Calculated properties

At the r2SCAN+rVV10 level, ordered Zn2In1.5Ga1.5As3Te2 (No. 1) shows a bulk modulus of 60 GPa.
At the DFT-r2SCAN level, Zn2GaPN4 (No. 7) shows a bulk modulus of 197 GPa.
According to r2SCAN+rVV10, GaAl3Ge4As4O24 (P-3) has a bulk modulus of 232 GPa.
According to DFT-r2SCAN, Y2Hf3 (No. 63) has a bulk modulus of 60 GPa.